{"compound": "aqueous cleavage of the Hf-O bond of Hf(OH)3-OZr(OH)3 (a cluster model of doped or mixed HfO2) by acid hydrolysis with H3O⁺", "system": "hydrolysis in 1 M etchant with 3 extra explicit solvent waters", "method": "ωB97M-V/SMD//B3LYP-D4", "remark": "this method missed its lab check; a lower path may exist; the metal has fewer neighbors than in many solids, so may react far more easily than its film; the metal may hold too few waters; ωB97M-V's barriers on metals are below measured ones; forms with a further bridge, which can be much lower, were left out", "largest free energy barrier at 25 °C measured from the reactants or any preceding minimum [kJ mol⁻¹]": 67.8, "log₁₀(k_TST/s⁻¹) per bond (25 °C, [etchant] = 1 M)": 0.9}
{"compound": "O vacancy near the a-Al2O3/c-In2O3(001) (bixbyite) interface", "system": "a-Al2O3 side of interface 1, d = 5.2 Å", "method": "HISS", "remark": "one site in one model; shallow levels aren't counted; the defect moves or rebonds away from this site; a lower structure may be missing", "most stable charge state from the valence-band maximum to the conduction-band minimum of bixbyite In2O3 [e]": 2}
{"compound": "zinc-blende AlAs", "space_group": "F-43m", "system": "O on As's site, charge -1, Cs symmetry, local vibrational mode: the highest of 8", "method": "RPBE at r2SCAN's lattice", "harmonic frequency calculated in the 64-atom host supercell with one k-point [cm⁻¹]": 579}
{"compound": "substitutional N on an O site with added F near the amorphous Al2O3/amorphous InGaZnO4 interface", "system": "a-InGaZnO4 side of interface 1, d = 0.2 Å", "method": "TASK", "remark": "one site in one model; one charge is only metastable; the glass itself may hold the carrier; includes a wider rearrangement of the stack; an unsure charge correction; its depth differs with its charge; the same calculation in HSE06 missed its lab check", "Fermi level above the amorphous InGaZnO4 VBM at which charge states +6 and +4 have equal formation energy [eV]": -0.24}
{"compound": "reaction Ti(NH2)Cp2* → TiCp2* + NH2* on N/Ti-terminated TiN(100)", "method": "rev-vdW-DF2", "length of the breaking Ti-N bond in the transition state [Å]": 3.25, "rigid-slab imaginary frequency at the first-order saddle point, given as a positive number [cm⁻¹]": 196, "net atomic Bader charges summed over the adsorbate in the transition state [e]": -0.67, "ZPE correction to the forward barrier [eV]": -0.04}
{"compound": "dissociation of adsorbed Si3H8 into adsorbed SiH3SiHSiH3 and adsorbed H on the Si-terminated (011) surface of PtSi (b < a < c setting) precovered with 5.1 F per nm²", "system": "supercell area of 1.58 nm²", "method": "rev-vdW-DF2", "remark": "this method missed its lab check on clean surfaces' barriers; it may split as it lands", "E_a from the adsorbed reactant [eV]": 0.36}
{"compound": "β-Si3N4(0001) with 6.0 NH2 and 6.0 NH per nm²", "system": "band of the Si-N stretch of NH2 bonded to Hf and Si (one mode per cell) at the reacting site before the step N-Hf(NH2)(NMe2)2* + NH3 → N-Hf(NH2)2(NMe2)* + HNMe2 (earlier: Hf(NMe2)4 binds at N-H and loses NMe2 as HNMe2, then NH3 replaces the grafted group's NMe2 with NH2, releasing HNMe2), 1.5 nm² cell", "method": "rev-vdW-DF2", "remark": "not checked against measurements", "infrared band strength per cell for out-of-plane polarisation [km/mol]": 35}
{"compound": "a-InGaZnO (In:Ga:Zn = 1:2:1)", "system": "Zn atom (neighbours O at 2.03, 2.10, 2.11 and 2.13 Å; H at 1.61 Å; nearest metal Zn at 3.09 Å; 1.61 Å from the defect) at an O vacancy holding one H (charge -1; as H on metal; the missing O was bonded to 2 Ga and 1 Zn; nearest metals Ga at 1.4 Å, Ga at 2.1 Å, Zn at 2.6 Å, Ga at 2.9 Å and Ga at 3.1 Å)", "method": "HSE06 ΔSCF on r2SCAN geometries", "remark": "not checked against measurements; a learned potential made the glass; it may ionize in a larger cell; metals trap two of the electrons, and in HSE06 such forms are almost never as stable as charge +1; without the cell's charged background, about 0.2 eV higher per unit of positive charge", "ΔBE(Zn 2p) relative to the Zn mean in the defect-free film [eV]": -0.48}
{"compound": "3C-carborundum", "system": "Y_Si center, 1 × 10^20 defects per cm^3, each with charge +1 and 2 unpaired electrons, no phonon scattering by free carriers", "method": "r2SCAN + T-matrix and Boltzmann transport", "remark": "this method missed its lab check on dopants that give free carriers; leaves out scattering by the defect's spin or reorientation", "average phonon-defect scattering rate at 2 THz due to the mass difference only [ns⁻¹]": 0.37, "average phonon-defect scattering rate at 3 THz due to the mass difference only [ns⁻¹]": 2.5, "average phonon-defect scattering rate at 4 THz due to the mass difference only [ns⁻¹]": 14, "average phonon-defect scattering rate at 6 THz due to the mass difference only [ns⁻¹]": 270, "average phonon-defect scattering rate at 8 THz due to the mass difference only [ns⁻¹]": 100, "average phonon-defect scattering rate at 12 THz due to the mass difference only [ns⁻¹]": 54}
{"compound": "reaction of the OH⁻ anion with Al(OH)2(H2O)–NH2 (model compound for AlN) that cleaves the Al–N linkage in water", "system": "hydrolysis in 1 M etchant with 3 extra explicit solvent waters", "method": "DLPNO-CCSD(T)/CBS//B3LYP-D4 plus ωB97M-V/SMD solvation", "remark": "this method missed its lab check; the change with temperature is unreliable; the metal has fewer neighbors than in many solids, so may react far more easily than its film; the metal may hold too few waters; ωB97M-V's barriers on metals are below measured ones", "log₁₀(k_TST/s⁻¹) per bond (80 °C, [etchant] = 1 M)": 12.8}
{"compound": "decomposition of surface-bound HCOOH to surface-bound COOH and H on Rh(111) with 3.0 coadsorbed PF3 per nm²", "system": "supercell area of 1.01 nm²", "method": "harmonic transition-state theory on RPBE//rev-vdW-DF2", "remark": "any barrier to entering the layer is left out", "decadic logarithm of the reactive sticking coefficient at 300 °C in the absence of blocking by the layer": -8.8}
{"compound": "clean bixbyite In2O3(111) surface", "system": "surface O atom (bonded to H and 3 In; 0.1 Å above the adsorbate-free surface's top heavy atom) beside reacted HF (split into F (on In) and H (on O)), adsorbate coverage of 0.56 per nm²", "method": "HSE06 ΔSCF on r2SCAN+rVV10 geometries", "remark": "its lab check passed, but had no case like this; other products may be lower", "O 1s BE (vs. E_vac of the adsorbate-free surface, one-point calibration to experiment) [eV]": 537.06, "E_B(O 1s) − E_B(substrate O 1s) [eV]": 2.16}
{"compound": "amorphous indium zinc oxide with an atomic In:Zn ratio of 1:3", "system": "In atom (bonded to 5 O; 3.84 Å from the defect) at an O vacancy with one H 2.1 Å away (charge -1; as H on metal; the missing O was bonded to 2 In and 2 Zn; the metals nearest to the vacant site are Zn at 1.7 Å, In at 2.0 Å, Zn at 2.3 Å, In at 2.6 Å and Zn at 2.6 Å)", "method": "HSE06 on r2SCAN geometries", "remark": "such values missed their lab check, which had only other elements; a learned potential made the glass; it may ionize in a larger cell; metals trap two of the electrons, and in HSE06 such forms are almost never as stable as charge +1", "¹¹⁵In quadrupole coupling C_Q (eQV_zz/h) [MHz]": -140}
{"compound": "cubic cadmium(II) telluride", "system": "(V_Cd–V_Cd) defect complex, charge -2, atom: Te with 3 Cd at 2.77 to 2.80 Å, 2.6 Å from the defect", "method": "r2SCAN", "net Bader charge on Te in the ground state [e]": -0.54, "shift in the QTAIM atomic charge of Te from its value in the defect-free crystal [e]": 0.06}
{"compound": "isolated Rh adatom on Pt(100)", "method": "r2SCAN+rVV10", "remark": "this method missed its lab check on metal adatoms; functionals disagree on its spin", "E_b of the adatom relative to the free atom (negative = bound) [eV]": -5.160}
{"compound": "O on N's site with added H near the interface of pseudomorphic Al0.25Ga0.75N on GaN(0001)", "system": "4.2 Å into the GaN from interface 1, the Ga face, (0001), of GaN against Al0.25Ga0.75N", "method": "r2SCAN", "remark": "one site in one model; shallow levels aren't counted; the passivant doesn't stay bonded at the defect", "thermodynamically stable charge state for E_F at the GaN valence band maximum [e]": 2, "favored charge state under n-type-limit conditions, E_F = E_C of GaN [e]": 0.00}
{"compound": "hexagonal La2O3", "space_group": "P-3m1", "system": "interstitial H next to interstitial H, charge 0", "method": "r2SCAN", "O Bader charge averaged over 6 atoms located 2.5 Å from the center of the defect [e]": -1.36, "La Bader charge averaged over 6 atoms located 2.8 Å from the center of the defect [e]": 2.09, "O Bader charge averaged over 2 atoms located 3.1 Å from the center of the defect [e]": -1.44, "La Bader charge averaged over 2 atoms located 4.8 Å from the center of the defect [e]": 2.08}
{"compound": "Ni(dmap)2 adsorbed on Ni/Si-terminated NiSi(111) precovered with 5.2 Cl per nm²", "system": "1.54 nm² cell, dmap: 1-dimethylamino-2-propoxide", "method": "rev-vdW-DF2", "remark": "the layer rearranges into a higher form than its reference, and a lower one may exist; the search may have missed a lower arrangement of the layer", "length of the longest C-N bond within the adsorbed species [Å]": 1.48, "Ni-O bond length of the adsorbed species [Å]": 2.08}
{"compound": "the 180° domain wall on (100) in polar orthorhombic (Pca21) Hf0.5Zr0.5O2", "system": "with the tetragonal pattern kept and the polar layers shifted by half a cell, cations ordered in planes that alternate along a", "method": "LDA on r2SCAN+rVV10 geometries", "remark": "not checked against measurements; the functionals may have ended in unlike forms of the wall", "domain wall energy per unit area [mJ/m²]": 473.6}
{"compound": "cobalt monosilicide (CoSi)", "space_group": "#198", "system": "P hopping between interstitial positions, in its equilibrium configuration P kicks out a host Si atom and occupies its site", "method": "r2SCAN+rVV10 on rescaled r2SCAN geometries", "remark": "not checked against measurements; the barrier for three-dimensional diffusion is at rougher settings; one hop wasn't confirmed by a DFT saddle, so a barrier may be higher; reaching this path from the most stable site may cost more", "migration barrier for 3D diffusion without ZPE correction [eV]": 0.86, "ZPE-corrected 3D migration barrier (ZPE from r2SCAN) [eV]": 0.85}
{"compound": "ordered Mg0.5Zn0.5O", "space_group": "#26", "system": "W_Mg center, ordered alloy", "method": "DD-RSH-CAM", "remark": "spin-orbit coupling matters here, and is left out; less sure for a partly filled d or f shell; the host's gap may be too wide", "donor level (0/1+) above E_v [eV]": 5.67, "donor level (0/1+) below E_c [eV]": 0.07}
{"compound": "rutile titanium(IV) oxide", "space_group": "#136", "system": "(Ga_Ti–Ga_Ti) defect complex, charge -1, spin 1/2, about C2 symmetry, nucleus: Ti with 6 O at 1.82 to 2.16 Å, 2.16 Å from the atom with the most spin", "method": "DD-PBE0 on HSE06 geometries", "remark": "this charge is never the stable one", "⁴⁷Ti isotropic hyperfine coupling constant [MHz]": 2.26, "⁴⁷Ti anisotropic hyperfine coupling b (A∥ = a + 2b) [MHz]": -0.16, "nuclear quadrupole coupling constant C_Q of ⁴⁷Ti [MHz]": -12.4, "net spin within the atom's Voronoi cell [electrons]": -0.020}
{"compound": "amorphous gallium zinc oxide with an atomic Ga:Zn ratio of 2:1", "system": "O atom (bonded to 3 Ga; 2.88 Å from the defect) at interstitial H (charge -1; as H on metal; nearest metals Ga at 1.6 Å, Zn at 2.1 Å, Zn at 2.8 Å, Ga at 2.9 Å and Zn at 3.5 Å)", "method": "LAK on r2SCAN geometries", "remark": "such values missed their lab check; a learned potential made the glass; usually not the lowest form at this charge; includes a lasting rearrangement of the glass", "oxygen-17 quadrupolar coupling C_Q [MHz]": 5.74}
{"compound": "wurtzite polymorph of Zn0.67Mg0.33O with S substituting for 2.08 of every 100 anions", "system": "zero external stress, single Zn32Mg16O47S SQS cell, concerted ferroelectric switching via layered hexagonal geometry", "method": "r2SCAN+rVV10", "anion switching displacement relative to the cations (mean) [Å]": 1.201, "Z* of an anion averaged over its travel [e]": -2.00}